PBEsol+DMFT at 600 K predicts that tetragonal CrVN (space group No. 129) (double counting: following, bands: pbesol, kelvin: 600) has a smaller of the magnetic-ion shares of the valence and conduction band edge states in DMFT, taken as 0 when no gap exists or a wide band sets it of 0.00 %. r2SCAN+rVV10 gives orthorhombic MgAl₂TiO₆ (space group No. 33) an E_f of -3.3 eV/atom. r2SCAN gives WMnB4 (space group R-3m) a net magnetization of 0.0 Bohr magnetons per atom. r2SCAN predicts that orthorhombic Na₂CrTe₂ (space group No. 58) has a V/N of 30 Å3/atom. r2SCAN+rVV10 predicts that hexagonal ZrRuP₂ (space group No. 194) has a D_calc of 6.46 g/cc, an energy above the convex hull of competing phases of 283 meV per atom, an atomization energy per atom of 5.78 eV/atom and a N(E_F) of 0.66 per eV per atom. r2SCAN predicts that hexagonal Mn₂P has a G-modulus of 87 GPa and a modulus of elasticity of 208 GPa. r2SCAN gives orthorhombic Mn₃FeS₄ (space group No. 31) a D_calc of 3.48 g/cc and an atomization energy per atom of 4.22 eV/atom. r2SCAN+U gives monoclinic Cu₂Co₃O₅ (space group No. 7) a bulk modulus K of 172 GPa. r2SCAN gives monoclinic HfMnSn₂ (space group No. 4) a V/N of 21 Å3/atom. PBEsol+DMFT at 600 K with no U on the anions and a fixed double counting, paramagnetic predicts that La2CoN2 (space group I4/mmm) (double counting: fixed, bands: pbesol, kelvin: 600) has an energy gap from paramagnetic DMFT of 0.0 eV, a DMFT mass enhancement of 3.26, a DMFT Sommerfeld coefficient per mole of formula units of 34.8 mJ/(mol K²), a maximum single-axis long-lived local moment of the paramagnetic phase from DMFT of 1.07 μB and a maximum instantaneous local moment along a single axis (DMFT) of 1.67 μB. r2SCAN+U predicts that monoclinic MnScO₃ (space group No. 9) has an E_f of -2.9 eV/atom. r2SCAN+rVV10 predicts that orthorhombic Fe₄VSe₅ (space group No. 20) has a V/N of 18 Å3/atom.